{"compound": "ThCr2Si2-type CeNi₂As₂", "method": "DFT (r2SCAN)", "density [g/cm³]": 8.09, "energy above competing phases [meV/atom]": 38, "cohesive energy [eV/atom]": 4.67, "states at Fermi level [per eV per atom]": 0.39}
{"compound": "Ti16Si31As", "space_group": "C2", "method": "DFT (r2SCAN)", "density [g/cm³]": 4.23, "energy above competing phases [meV/atom]": 31, "cohesive energy [eV/atom]": 5.16, "states at Fermi level [per eV per atom]": 0.33}
{"compound": "GaAsSe", "space_group": "Pnma, no. 62", "method": "vdW-DF3-opt2", "density [g/cm³]": 5.06, "energy above competing phases [meV/atom]": 26}
{"compound": "PtGeS", "space_group": "Pca2₁, no. 29", "method": "r2SCAN+rVV10", "density [g/cm³]": 9.79, "energy above competing phases [meV/atom]": -232, "cohesive energy [eV/atom]": 5.11}
{"compound": "Gd4Al4O11", "space_group": "Pm", "method": "DFT (r2SCAN)", "density [g/cm³]": 7.36, "energy above competing phases [meV/atom]": 75, "cohesive energy [eV/atom]": 6.65}
{"compound": "silver indium gallium selenide (Ag₂InGaSe₄)", "space_group": "I-4, no. 82", "method": "r2SCAN+rVV10", "density [g/cm³]": 5.70, "energy above competing phases [meV/atom]": 1, "cohesive energy [eV/atom]": 3.35}
{"compound": "titanium ruthenium oxide (TiRuO₄)", "space_group": "Cmmm, no. 65", "method": "DFT (r2SCAN)", "density [g/cm³]": 5.59, "energy above competing phases [meV/atom]": 62, "cohesive energy [eV/atom]": 5.92, "states at Fermi level [per eV per atom]": 0.10}
{"compound": "Ni2Ga3Ge", "space_group": "R3m", "method": "DFT (r2SCAN)", "density [g/cm³]": 7.46, "energy above competing phases [meV/atom]": 57, "cohesive energy [eV/atom]": 3.92, "states at Fermi level [per eV per atom]": 0.35}
{"compound": "lead metastannate (PbSnO₃)", "space_group": "I4/m, no. 87", "experiment": "PbSnO3 (phase not stated): density 8.1 g/cm³", "method": "DFT (r2SCAN)", "density [g/cm³]": 7.29, "energy above competing phases [meV/atom]": 129, "cohesive energy [eV/atom]": 4.43}
{"compound": "intermetallic Sr₄IrZn₃", "space_group": "Pmm2, no. 25", "method": "DFT (PBEsol)", "density [g/cm³]": 5.40, "energy above competing phases [meV/atom]": 27, "states at Fermi level [per eV per atom]": 0.63}
{"compound": "scandium gallium iridium fluoride (Sc₈Ga₇IrF₄₈)", "space_group": "R-3, no. 148", "system": "no spin", "method": "r2SCAN+U", "density [g/cm³]": 3.79}
{"compound": "lithium palladium tantalum oxide (Li₁₈PdTa₁₇O₃₆)", "space_group": "P3m1, no. 156", "method": "DFT (r2SCAN)", "density [g/cm³]": 9.37, "energy above competing phases [meV/atom]": 68, "cohesive energy [eV/atom]": 6.27}
{"compound": "calcium titanium oxide (Ca₆TiO₈)", "space_group": "Fm-3m, no. 225", "method": "DFT (r2SCAN)", "density [g/cm³]": 3.31, "energy above competing phases [meV/atom]": 15, "cohesive energy [eV/atom]": 5.94}
{"compound": "Heusler LuCu₂In", "space_group": "Fm-3m, no. 225", "method": "DFT (PBEsol)", "density [g/cm³]": 10.33, "energy above competing phases [meV/atom]": 36, "states at Fermi level [per eV per atom]": 0.34}
{"compound": "rubidium vanadium oxide (Rb₂VO₃)", "space_group": "Cmce, no. 64", "method": "r2SCAN+U", "density [g/cm³]": 3.84, "energy above competing phases [meV/atom]": 53}
{"compound": "lanthanum tritelluride (LaTe₃)", "space_group": "Cmcm, no. 63", "experiment": "density 6.88 g/cm³ (orthorhombic (pseudotetragonal))", "method": "optB86b-vdW", "density [g/cm³]": 6.76, "energy above competing phases [meV/atom]": -11, "states at Fermi level [per eV per atom]": 0.24}
{"compound": "KBa₃Mg₈(PO₄)₈", "space_group": "P-1, no. 2", "method": "r2SCAN0", "density [g/cm³]": 2.96, "energy above competing phases [meV/atom]": 69}
{"compound": "L12 Pt₃Pb", "method": "DFT (r2SCAN)", "density [g/cm³]": 19.19, "energy above competing phases [meV/atom]": 37, "cohesive energy [eV/atom]": 5.08, "states at Fermi level [per eV per atom]": 0.29}
{"compound": "fluorite-type AuIn₂", "experiment": "density 10.3 g/cm³", "method": "r2SCAN+rVV10", "density [g/cm³]": 10.20, "energy above competing phases [meV/atom]": -60, "cohesive energy [eV/atom]": 3.33, "states at Fermi level [per eV per atom]": 0.32}
{"compound": "Ra4Ti3O10", "space_group": "Fmm2", "method": "DFT (r2SCAN)", "density [g/cm³]": 7.84, "energy above competing phases [meV/atom]": 20, "cohesive energy [eV/atom]": 6.06}
{"compound": "calcium cobalt molybdenum oxide (Ca₂CoMoO₆)", "space_group": "P2₁/c, no. 14", "method": "r2SCAN+U", "density [g/cm³]": 4.76, "energy above competing phases [meV/atom]": 4}
{"compound": "barium lanthanum indate (BaLaInO₄)", "space_group": "Pca2₁, no. 29", "method": "DFT (r2SCAN)", "density [g/cm³]": 6.58, "energy above competing phases [meV/atom]": 35, "cohesive energy [eV/atom]": 5.60}
{"compound": "indium chromium fluoride (In₃CrF₆)", "space_group": "Pmn2₁, no. 31", "method": "r2SCAN+U", "density [g/cm³]": 4.63, "energy above competing phases [meV/atom]": 21}
{"compound": "zirconium tin phosphide (Zr₅Sn₃P)", "space_group": "P6₃/mcm, no. 193", "method": "DFT (r2SCAN)", "density [g/cm³]": 7.34, "energy above competing phases [meV/atom]": -72, "cohesive energy [eV/atom]": 5.55, "states at Fermi level [per eV per atom]": 0.42}
{"compound": "intermetallic La₃Ir₂Cu", "space_group": "Pnma, no. 62", "method": "DFT (r2SCAN)", "density [g/cm³]": 9.74, "energy above competing phases [meV/atom]": 11, "cohesive energy [eV/atom]": 5.61, "states at Fermi level [per eV per atom]": 0.53}
{"compound": "calcium titanium oxide (Ca₃Ti₂O₇)", "space_group": "Cmc2₁, no. 36", "experiment": "density 3.75 g/cm³ (annealed at 1200 C)", "method": "r2SCAN+rVV10", "density [g/cm³]": 3.84, "energy above competing phases [meV/atom]": 12, "cohesive energy [eV/atom]": 6.50}
{"compound": "bismuth ruthenium oxide (BiRuO₅)", "space_group": "P1, no. 1", "method": "DFT (r2SCAN)", "density [g/cm³]": 5.51, "energy above competing phases [meV/atom]": 127, "cohesive energy [eV/atom]": 4.16}
{"compound": "barium hafnium oxide (Ba₄HfO₆)", "space_group": "R-3c, no. 167", "method": "r2SCAN+rVV10", "density [g/cm³]": 6.90, "energy above competing phases [meV/atom]": 57, "cohesive energy [eV/atom]": 6.17}
{"compound": "PbTbCuSe3", "space_group": "Pnma", "experiment": "PbTbCuSe3 (orthorhombic): density 7.651 g/cm³ (calculated from X-ray cell)", "method": "r2SCAN+rVV10", "density [g/cm³]": 7.71, "energy above competing phases [meV/atom]": -7}
{"compound": "rubidium erbium zinc telluride (RbErZnTe₃)", "space_group": "Cmcm, no. 63", "method": "r2SCAN+rVV10", "density [g/cm³]": 5.79, "energy above competing phases [meV/atom]": -7}
{"compound": "barium aluminum nitride (Ba₃Al₃N₅)", "space_group": "P-1, no. 2", "method": "r2SCAN+rVV10", "density [g/cm³]": 5.29, "energy above competing phases [meV/atom]": 40, "cohesive energy [eV/atom]": 5.05}
{"compound": "HgGa₄Sb₄Te", "space_group": "R3m, no. 160", "method": "r2SCAN+rVV10", "density [g/cm³]": 6.15, "energy above competing phases [meV/atom]": 15, "cohesive energy [eV/atom]": 2.85}